Computed values

According to DFT-LDA, Ti<sub>3</sub>Au (space group P4/mmm) (remark: doubtful: it includes the strain energy of another functional's geometry) has a formation enthalpy of -0.3 eV atom⁻¹.
At the SCAN level, In<sub>4</sub>NP<sub>2</sub>As (space group P3m1) (remark: doubtful: it includes the strain energy of another functional's geometry) shows a formation enthalpy of -0.1 eV atom⁻¹.
According to rev-vdW-DF2, SbS2 (space group C2/m) has a formation enthalpy of -0.3 eV atom⁻¹.
At the PET-OMat-S (machine-learned potential) level, Sc<sub>2</sub>AsPSe<sub>6</sub>Te<sub>2</sub> (space group P1) shows a formation enthalpy of -0.5 eV atom⁻¹.
At the PET-MAD-S 1.6 (machine-learned potential) level, Si<sub>4</sub>GeSn<sub>3</sub> (space group Cmm2) shows a formation enthalpy of 0.1 eV atom⁻¹.
At the optPBE-vdW level, KAuF<sub>6</sub> (space group R-3m) shows a formation enthalpy of -1.7 eV atom⁻¹.
At the MS2 level, SrCu<sub>3</sub>Ag<sub>2</sub> (space group P6/mmm) (remark: doubtful: it includes the strain energy of another functional's geometry) shows a formation enthalpy of 0.0 eV atom⁻¹.
According to vdW-DF3-opt1, InGa2SbAs2 (space group Cm) (remark: doubtful: it includes the strain energy of another functional's geometry) has a formation enthalpy of -0.2 eV atom⁻¹.